Calculated properties

gallium arsenide, pair made of a Se-for-As substitution and a C-for-As substitution (Se$_\text{As}$–C$_\text{As}$), charge 0, Cs symmetry, local vibrational mode: the 3rd highest of 3, mainly a stretch of Ga-C
functional: PBEsol at r2SCAN's lattice
ω$_{harm}$ (64-site cell, 1 k-point): 536 cm^-1